Computed values

Compound, Space group, System, Method, Remark, Formation energy [eV atom⁻¹], expt.
ordered Zr0.5Ti0.5Si, Pmn21, -, DFT-PBEsol, -, -0.93, -
Mo2As2O, R-3m, -, DFT-PBEsol, -, -0.18, -
YTaSi2, Pmc21, -, r²SCAN+rVV10, doubtful: it includes the strain energy of another functional's geometry, -0.57, -
In2SbBi, R3m, -, DFT-PBEsol, -, -0.01, -
Ca2PbSn5, Pmmm, -, DFT-PBEsol, -, -0.45, -
Cu4O2SeS, P2, 1 + 1 superlattice, DFT-PBEsol, -, -0.32, -
Sc2TaNbAuAg, Cm, "(1,1) superlattice", DFT-r2SCAN, doubtful: it includes the strain energy of another functional's geometry, -0.10, -
Hf2GeSiO8, Cmmm, -, MACE-MPA-0 (machine-learned potential), -, -2.89, -
Cd4TeSSe2, P3m1, "(3,3) superlattice", DFT-r2SCAN, -, -0.69, -
HfTiCN, P3m1, -, PET-OMat-S (machine-learned potential), -, -1.19, -
MnFe3Pt2Ni2, Amm2, -, DFT-PBEsol, -, -0.08, -
WSiC2, I-42d, -, DFT (LDA), doubtful: it includes the strain energy of another functional's geometry, 0.44, -
BaAsP, P6/mmm, "(1,1) superlattice", DFT-PBE, -, -0.70, -
rutile WO2, -, -, PBE+D3(BJ)-ATM, -, -1.87, WO2 (P21/c): formation enthalpy = -137 kcal/mol
CdMgZn2Se2S2, P3m1, "(4,4) superlattice", revPBE, -, -0.84, -
SrNaHg2, Fm-3m, -, r²SCAN+SOC, doubtful: it includes the strain energy of another functional's geometry, -0.48, -